Calculated properties

r²SCAN run on Mn2GeSe4 (space group No. 62) finished: magnetic moment = 0.0 μ_B/atom
r²SCAN run on Ti2MnFe (space group P4/mmm) finished: average QTAIM atomic volume of Ti = 10.5 Å3, average QTAIM atomic volume of Mn = 17.4 Å3, average QTAIM atomic volume of Fe = 16.9 Å3
r2SCAN+rVV10 run on C12H12Cl3N2Sb (space group P-1) finished: electron occupation of the 2p subshell per nitrogen atom = 3.5, DOS-weighted average of E − E_VBM over occupied N 2p states = -5.06 eV, electron occupation of the 1s subshell per hydrogen atom = 0.7, DOS-weighted average of E − E_VBM over occupied H 1s states = -5.79 eV, electron occupation of the 2p subshell per carbon atom = 2.8, DOS-weighted average of E − E_VBM over occupied C 2p states = -5.07 eV
r²SCAN run on CaNiAs2 (space group No. 119) finished: real dielectric function ε1(633 nm) = 4.8, ε2 at 633 nm = 12
r²SCAN run on Sc2GaGe (space group No. 38) finished: ratio of absorption cross-section to particle volume for a small sphere suspended in water at wavelengths of 400 to 700 nm = 14 μm²/μm³, ratio of absorption cross-section to particle volume for a small sphere suspended in water at wavelengths of 700 to 1350 nm = 8.1 μm²/μm³
r²SCAN run on Tm4Rh7Ge6 (space group No. 229) finished: reflectance (λ = 450 nm) = 46 %, reflectance (λ = 550 nm) = 57 %, reflectance (λ = 633 nm) = 56 %, reflectance (λ = 650 nm) = 55 %
r2SCAN+rVV10 run on La3AsN (space group C2/m) finished: minimum La–N interatomic distance = 2.33 Å, minimum La–As interatomic distance = 3.07 Å
r²SCAN run on Gd2W3O12 (space group Pbcn) finished: hole effective mass along [001] = 20 m_e, mh* along b = 36 m_e, a-axis hole effective mass = 41 m_e
r²SCAN run on Sc6Sn2CO (space group No. 225) finished: average QTAIM atomic volume of Sc = 11.9 Å3, average QTAIM atomic volume of Sn = 39.0 Å3, average QTAIM atomic volume of C = 17.0 Å3, average QTAIM atomic volume of O = 12.8 Å3
r2SCAN+rVV10 run on Nb3Te2 (space group No. 139) (remark: metallic, and in good metals electrons carry most of the heat) finished: charge-carrier thermal conductivity LσT at 300 K calculated with r²SCAN = 20 W/m-K, B/G = 2.00, speed of sound (longitudinal) = 3.71 km/s, shear sound velocity = 2.03 km/s, average sound speed v_avg = 2.27 km/s, ΘD = 239 K, minimum lattice thermal conductivity κ_min = 0.54 W/m-K
r²SCAN run on RhPt2Cu (space group I4/mmm) finished: mean ε2 over 800–2500 nm (interband only, no Drude term) = 71
r²SCAN run on MnAu2Zn3 (space group No. 65) finished: D(EF) with spin-orbit interaction = 0.29 per eV per atom